Computed values

* ordered W₀.₅Mo₀.₅O₂ (Cmmm), temperature: 300, mass of: Mo, mass: 45.0: Boltzmann equation in r2SCAN+U, with Mo's mass set to 45 (remark: without scattering by spins) r2SCAN+U phonon thermal conductivity in the b direction at 300 K from the Boltzmann transport equation with one element's atomic mass changed 28.35 W/mK, r²SCAN+U Boltzmann transport lattice thermal conductivity κ_lat along c at 300 K with one element assigned a different mass 64.84 W/mK
* mullite-type BiMn₂O₅, temperature: 300, mass of: Bi, mass: 137.3: Boltzmann equation in r2SCAN+U, with Bi's mass set to 137.3 (remark: without scattering by spins) r2SCAN+U phonon thermal conductivity in the b direction at 300 K from the Boltzmann transport equation with one element's atomic mass changed 5.70 W/mK, r²SCAN+U Boltzmann transport lattice thermal conductivity κ_lat along c at 300 K with one element assigned a different mass 6.83 W/mK
* ordered W₀.₅Mo₀.₅BO₃ (R3̄), temperature: 300, grain: 20, mass of: Mo, mass: 183.8: Boltzmann equation in r2SCAN+U, with Mo's mass set to 183.8 (remark: without scattering by spins) r2SCAN+U phonon thermal conductivity in the b direction at 300 K from the Boltzmann transport equation with one element's atomic mass changed 35.07 W/mK, r²SCAN+U Boltzmann transport lattice thermal conductivity κ_lat along c at 300 K with one element assigned a different mass 31.32 W/mK, average lattice thermal conductivity for a grain size of 20 nm at 300 K (BTE, r2SCAN+U, atomic mass of one element changed) 7.53 W/mK
* Mn2SiO4 (Fd-3m), temperature: 300, mass of: Mn, mass: 27.0: Boltzmann equation in r2SCAN+U, with Mn's mass set to 27 (remark: without scattering by spins) r2SCAN+U phonon thermal conductivity in the b direction at 300 K from the Boltzmann transport equation with one element's atomic mass changed 9.35 W/mK, r²SCAN+U Boltzmann transport lattice thermal conductivity κ_lat along c at 300 K with one element assigned a different mass 9.35 W/mK
* Cs3NiO2(O2) (P-1), temperature: 300, mass of: Ni, mass: 235.0: Boltzmann equation in r2SCAN+U, with Ni's mass set to 235 (remark: without scattering by spins) r2SCAN+U phonon thermal conductivity in the b direction at 300 K from the Boltzmann transport equation with one element's atomic mass changed 0.64 W/mK, r²SCAN+U Boltzmann transport lattice thermal conductivity κ_lat along c at 300 K with one element assigned a different mass 0.63 W/mK
* CuPtO₂ (Pmna), temperature: 300, mass of: Pt, mass: 106.4: Boltzmann equation in r2SCAN+U, with Pt's mass set to 106.4 (remark: without scattering by spins) r2SCAN+U phonon thermal conductivity in the b direction at 300 K from the Boltzmann transport equation with one element's atomic mass changed 44.34 W/mK, r²SCAN+U Boltzmann transport lattice thermal conductivity κ_lat along c at 300 K with one element assigned a different mass 52.23 W/mK